Computed values

formula; space group; functional; D(EF) [per eV per atom]
Ba12InSi5; Immm, no. 71; DFT-r2SCAN; 0.24
HfTaNb3; Cmcm, no. 63; DFT-r2SCAN; 1.45
Ag3Al4; I4mm, no. 107; DFT-r2SCAN; 0.30
Y4AuTe3; Cmmm, no. 65; r2SCAN+rVV10; 0.62